Crystal & Space group & System & Functional & Theoretical smallest direct gap [eV] & Energy relative to the unstrained cell [meV/atom] & Uniaxial stress, positive in tension [GPa] \\
\hline
La3YLu2O9 & P3m1 & +1.5% strain along the [0001] axis, no transverse cell relaxation & hybrid DFT (HSE06) & 5.555 & 1.412 & 2.291 \\